Computed values

The etch step *RuOCl + *Cl → RuOCl2(g) (the Ru is an adatom, and takes Cl from the terrace) on Ru(0001) + 6.0 Cl nm⁻² (terrace) (A = 1.01 nm² per surface cell) was studied in RPBE//r2SCAN+rVV10 (remark: not checked against measurements; a higher saddle may lie on the way; its electronic state is in doubt; the open-shell product is less sure; the saddle may be that of another motion), where its overall barrier (largest rise from any state to a later one, desorption included) equals 2.18 eV.
Within r2SCAN+rVV10, the reaction N-BCl2* + NH3 + NH3 → N-BCl(NH2)* + NH3·HCl (co-reactant's ligand exchange; following N-H* + BCl3 → N-BCl2* + HCl; the grafted B is bonded to one NH of the surface) on β-Si$_3$N$_4$(0001) with 6.0 surface NH$_2$ and 6.0 surface NH species per square nanometre (lateral cell area of 1.50 nm²) is found to have a zero-point correction to the activation barrier (from the adsorbed state) of -0.12 eV, a zero-point correction to the transition-state energy (relative to the separated reactants) of 0.13 eV and a zero-point correction to the co-adsorption energy of both molecules before reaction of 0.25 eV.
Within RPBE//r2SCAN+rVV10, the reaction CH3S* → CH3* + S* at a full inhibitor layer of methanethiol (bound by MeSH → CH3S* + ½ H2; 6.2 per nm²) on bare TiN(100) (1.78 nm² cell) (remark: r2SCAN+rVV10 missed its lab check on layers' densities and losses; the products may lie far above their lowest places) is found to have a reaction energy (to the adsorbed products) of 1.22 eV.
An O atom (bonded to 2 In and 2 Zn; 3.33 Å from the defect) at an O vacancy holding one H (charge -1; as H on metal; the missing O was bonded to 2 In and 1 Ga; nearest metals Ga at 1.9 Å, In at 2.0 Å, In at 2.2 Å, Zn at 3.3 Å and Zn at 3.4 Å) in low-density a-InGaZnO$_4$ model with ρ = 4.75 g·cm⁻³ was studied in DFT-r2SCAN (remark: such values missed their lab check; a learned potential made the glass; the structure isn't a minimum in HSE06; metals trap two of the electrons, and in HSE06 such forms are almost never as stable as charge +1), where its quadrupole coupling C_Q of ¹⁷O equals 4.18 MHz and its field-gradient asymmetry η equals 0.35.
An O atom (bonded to 2 In, 1 Ga and 1 Zn; to 1 In, 1 Ga and 1 Zn without the defect; 3.67 Å from the defect) at interstitial H (charge -1; as a hydroxyl; nearest metals Ga at 2.4 Å, In at 2.8 Å, In at 2.9 Å, In at 3.1 Å and Ga at 3.1 Å) in amorphous 3:2:1 indium-gallium-zinc oxide was studied in LAK on r2SCAN geometries (remark: such values missed their lab check; a learned potential made the glass; metals trap two of the electrons, and in HSE06 such forms are almost never as stable as charge +1; includes a lasting rearrangement of the glass), where its quadrupole coupling C_Q of ¹⁷O equals 2.35 MHz.
the gas-phase dissociative ionization e⁻ + W(NtBu)(NMe2) → W(NtBu) + NMe2⁺ + 2 e⁻ was studied in B2GP-PLYP-D3(BJ)//ωB97X-D3(BJ) (remark: not checked against measurements; a ground state's spin is unsure; spin-contaminated; the ion is taken intact, though it has a lower isomer), where its thermochemical threshold energy at 0 K equals 12.32 eV.
H loss from CH$_3$NH* to give CH$_3$N* and H* on the Si-terminated (210) facet of TiSi (axis convention b < c < a) was studied in r2SCAN+rVV10//rev-vdW-DF2 (remark: the same calculation in rev-vdW-DF2 missed its lab check), where its activation barrier from the adsorbed reactant equals 0.86 eV.
the decomposition of chemisorbed or physisorbed CH$_3$N to surface-bound CH$_3$ and N on Al/Ni-terminated NiAl(110) was studied in RPBE//rev-vdW-DF2 (remark: not checked against measurements), where its reaction energy (each species adsorbed separately) equals 0.87 eV.
gaseous MoHF5 (name: pentafluorohydridomolybdenum) was studied in binary-encounter-Bethe (BEB) theory on Hartree-Fock orbitals with an ωB97M-V threshold (remark: not checked against measurements; Hartree-Fock's electronic state may differ from DFT's), where its electron-impact ionization rate coefficient (Maxwellian electrons, kT = 2 eV) equals 1.6e-17 m³/s, its electron-impact ionization rate coefficient (Maxwellian electrons, kT = 3 eV) equals 2.5e-16 m³/s, its electron-impact ionization rate coefficient (Maxwellian electrons, kT = 5 eV) equals 3.2e-15 m³/s and its electron-impact ionization rate coefficient (Maxwellian electrons, kT = 10 eV) equals 2.9e-14 m³/s.
Within DFT-r2SCAN, InP [F-43m] (in tension along [210], other stresses relaxed) is found to have a transverse strain (perpendicular to the load and to [001], at 27.5% tensile strain) of 1.1 %.
Within transition-state theory on optB88-vdW//r2SCAN+rVV10, HfCl4 adsorbed on a full inhibitor layer of (dimethylamino)trimethylsilane (bound by SiMe3(NMe2) → SiC5H14N* + ½ H2; 1.8 per nm²) on clean (111) facet of Pt (supercell area 1.67 nm², p$_{gas}$ = 10 Pa) (remark: not checked against measurements; it binds more strongly between the inhibitors; rates may be too high at low temperature; with estimated vibrations) is found to have a log10 of the equilibrium fractional coverage by the intact molecule, ignoring reactions (250 °C) of -7.7.
Within PBEsol + Boltzmann transport with a constant mean free path, LuNiBC [P4/nmm] (structure optimized with r2SCAN) (remark: the same calculation in r2SCAN missed its lab check) is found to have an apparent carrier density from the size of the mean Hall coefficient at 295 K of 1.88 ×10²² cm⁻³ and a Hall mobility at 295 K per nm of mean free path of 1.53 cm²/(V s).
transfer of the cyclo-C(CH$_2$)CHCHCHCHCH ligand from the Mo adatom of Mo(cyclo-C(CH$_2$)CHCHCHCHCH)* to the Mo(110) surface was studied in harmonic transition-state theory on optB88-vdW//rev-vdW-DF2 (remark: the same calculation in rev-vdW-DF2 missed its lab check on barriers), where its log10 of the forward rate constant in s⁻¹ (200 °C) equals 6.3, its log10 of the forward rate constant in s⁻¹ (300 °C) equals 7.4, its log10 of the forward rate constant in s⁻¹ (400 °C) equals 8.2 and its log10 of the backward rate constant in s⁻¹ (300 °C, per site at unit coverages) equals 6.2.
Within r2SCAN+rVV10 with HSE06 band edges, In-site Ta (Ta$_\text{In}$) in In$_3$AlAs$_4$ [P-43m] (atomically ordered alloy, growth limit most favourable to defect formation, tantalum and indium chemical potentials of -0.6 and 0 eV, respectively, measured from the elements) (remark: not checked against measurements) is found to have a formation energy with Fermi level at valence band top (charge +2) of 1.41 eV, a formation energy with Fermi level at valence band top (charge +1) of 1.80 eV, a formation energy with Fermi level at valence band top (charge 0) of 2.66 eV and a formation energy with Fermi level in mid gap of 2.32 eV.
Interstitial Ni (Ni$_\text{i}$) in zinc blende SiGe (atomically ordered alloy, minimum-energy site along the migration pathway) was studied in DFT-r2SCAN (remark: not checked against measurements), where its lowest principal value of the elastic dipole (positive if it expands the crystal) (charge 0) equals 2.1 eV, its middle principal value of the elastic dipole (positive if it expands the crystal) (charge 0) equals 2.1 eV and its highest principal value of the elastic dipole (positive if it expands the crystal) (charge 0) equals 4.8 eV.
gaseous MoEtCl3 (name: trichloro(ethyl)molybdenum) was studied in ωB97M-V//ωB97X-D3(BJ), where its change in the cation's energy on relaxing from the neutral's geometry (the cation is rearranged) equals -0.37 eV and its change in the anion's energy on relaxing from the neutral's geometry equals -0.78 eV.